DFT results

Compound; Case; Method; Remark; Core-level Ni 2p3/2 binding-energy shift (relative to the substrate's own line) [eV]
pristine Ni(111); "surface Ni atom (bonded to 9 Ni, and to C of the adsorbate; 0.1 Å above the adsorbate-free surface's top heavy atom) beside the adsorbed product of the step ZnEt2 → ZnEt* + Et*, at a coverage of 1.20/nm²"; RPBE ΔSCF on r²SCAN+rVV10 geometries; "its lab check passed, but had no case like this; the product may have lower forms; about the mean of a spin-split line"; -0.05